Simulation summary

[r2SCAN+rVV10] VGe2As, two-dimensional crystal (remark: doubtful): work function Φ = 4.61 eV